{"compound": "Pt₁₂Sn₃Ta", "space_group": "P4/mmm", "method": "r2SCAN", "⟨V_Bader⟩(Ta) [Å3]": 11.5, "⟨V_Bader⟩(Pt) [Å3]": 17.2, "⟨V_Bader⟩(Sn) [Å3]": 13.8}
{"compound": "CaSbTi", "space_group": "P4/nmm", "method": "r2SCAN", "⟨V_Bader⟩(Ca) [Å3]": 15.1, "⟨V_Bader⟩(Ti) [Å3]": 16.6, "⟨V_Bader⟩(Sb) [Å3]": 42.9}